{"compound": "AlGaNAs(112̄0) surface", "space_group": "P3m1, #156", "system": "3.6-Å-thick slab", "method": "GGA-PBEsol", "E_vac − E_CBM [eV]": 3.37}
{"compound": "Pb₂OFCl(110) surface", "space_group": "Cmme, #67", "system": "10.6-Å-thick slab", "method": "GGA-PBEsol", "E_vac − E_CBM [eV]": 3.05}
{"compound": "1T-Sc₂CCl₂", "system": "2D form, 3 ML", "method": "r2SCAN meta-GGA", "E_vac − E_CBM [eV]": 4.98}
{"compound": "ilmenite-type LiNbO3", "space_group": "R-3", "system": "(0001) surface, 14.2 Å film", "experiment": "LiNbO3 (R3c): electron affinity 1.5 eV", "method": "PBE+D2", "E_vac − E_CBM [eV]": 2.68}
{"compound": "ordered Ga₀.₄Al₀.₆Sb(100) surface", "space_group": "C2, #5", "system": "9.7-Å-thick slab", "method": "GGA-PBE", "E_vac − E_CBM [eV]": 4.04}
{"compound": "Cs₂SiF₆ (cesium hexafluorosilicate)", "space_group": "Fm3̄m, #225", "system": "(110) surface, 9.4-Å-thick slab", "method": "MS2", "E_vac − E_CBM [eV]": 1.04}
{"compound": "Sb2Cl3I3", "space_group": "P31m", "system": "sheet, 1 layer", "method": "DFT-LDA", "remark": "doubtful", "E_vac − E_CBM [eV]": 4.63}
{"compound": "KCsH₂F₄(100) surface", "space_group": "I422, #97", "system": "14.8-Å-thick slab", "method": "HSE06@PBE", "remark": "doubtful: the cells may differ in a second way, such as a distortion that only some of them made, so their differences needn't come from the stated change", "E_vac − E_CBM [eV]": 0.87}
{"compound": "ordered GaP₀.₄As₀.₆(112̄0) surface", "space_group": "R3m, #160", "system": "8.0-Å-thick slab", "method": "GGA-PBE", "E_vac − E_CBM [eV]": 3.96}
{"compound": "ordered GaSe₀.₅S₀.₅", "system": "S_Se⁰ center in a sheet, 36-site supercell", "method": "PW91", "remark": "doubtful", "E_vac − E_CBM [eV]": 3.75}
{"compound": "GeSb₂SeTe₃", "system": "Te_Se⁰ center in a sheet, 28-site supercell", "method": "GGA-PBE", "remark": "doubtful", "E_vac − E_CBM [eV]": 4.01}
{"compound": "BaTeO₃ (barium tellurite)", "space_group": "P2₁/m, #11", "system": "(001) surface, 20.3-Å-thick slab", "method": "HSE06@PBE", "E_vac − E_CBM [eV]": 2.12}